As measured, BN (cubic, F-43m) has an electron affinity of -0.3 eV.
Task: estimate the PBE result for the w-BN(10$\bar{1}$0) surface (t$_{film}$ = 4.4 Å).
Answer: E$_{vac}$ − E$_{CBM}$ 1.11 eV

Task: estimate the PET-OMat-S (machine-learned potential) result for ordered Sn$_{0.25}$Ge$_{0.375}$Si$_{0.375}$ (space group R3m).
Answer: bulk elastic modulus 57 GPa

Task: estimate the SevenNet-l3i5+D3(BJ) (machine-learned potential) result for a sheet of 4H-SnS2 (space group P63mc) (3 layers).
Answer: cleaving energy 0.33 J m⁻²

Q: What does PBEsol give for the (010) surface of HfSiO4 (space group Cmmm) (6.6 Å film)?
A: The theoretical lowest direct bandgap is 1.950 eV.

Q: What does PBEsol give for a neutral hafnium vacancy (site 2 of 2) in ordered HfGe$_{0.5}$Si$_{0.5}$O$_{4}$ (space group I$\bar{4}$) (24 atoms per supercell)?
A: The average nearest-neighbor outward relaxation at the defect site is 0.196 Å and the largest displacement of a host atom is 0.558 Å.

Q: What does SevenNet-0 (machine-learned potential) give for the CdHg$_{2}$Te$_{3}$(010) surface (space group Imm2) (t$_{film}$ = 20.7 Å)?
A: The surface formation energy is 0.08 J m⁻².

Measurements on PbS (Fm-3m) find an electron affinity of 4.6 eV (300 K).
Q: What does PBE give for the (001) surface plane of galena (PbS) (t$_{film}$ = 14.8 Å)?
A: The E$_{vac}$ − E$_{CBM}$ is 3.43 eV.

Q: What does r2SCAN+rVV10 give for a two-dimensional structure of ordered In$_{0.75}$Ga$_{0.25}$Se$_{0.75}$S$_{0.25}$ (space group Pm) (layer number N = 1) (remark: doubtful)?
A: The hole effective mass (harmonic mean over directions) is 6.682 mₑ.

Experimentally, Mg0.5Zn0.5O (alloy) has a band gap of 4.5 eV (film, metastable solid solution).
Task: estimate the HSE06@PBE result for ordered Mg$_{0.5}$Zn$_{0.5}$O (space group P3m1).
Answer: theoretical E$_{gap}$ 3.59 eV

Q: What does PBE give for the Sc$_{2}$AlN$_{3}$(100) surface (space group Cmc2$_{1}$) (t$_{film}$ = 10.6 Å)?
A: The theoretical E$_{gap}$ is 1.11 eV.

Q: What does AM05 give for the ordered W$_{0.5}$Mo$_{0.5}$Si$_{2}$(010) surface (space group Cmmm) (t$_{film}$ = 15.7 Å) (remark: doubtful: it includes the strain energy of another functional's geometry)?
A: The surface formation energy is 2.82 J m⁻².

Q: What does PBEsol give for the ordered Sc$_{0.75}$Al$_{0.25}$N(010) surface (space group P2$_{1}$/m) (t$_{film}$ = 6.2 Å)?
A: The surface formation energy is 2.62 J m⁻².